Calculated properties

Bi2K (No. 227) | r2SCAN+rVV10 | ωp 6.82 eV | rms Fermi velocity ⟨v_F²⟩^(1/2) 12.6 ×10⁵ m/s | product of resistivity and mean free path 13.9 ×10⁻¹⁶ Ω m²
In4MgPt (No. 63) | r2SCAN meta-GGA | width of the energy range where the principal components of Re ε differ in sign 0.00 eV | average imaginary part of the interband relative permittivity (800–2500 nm) 59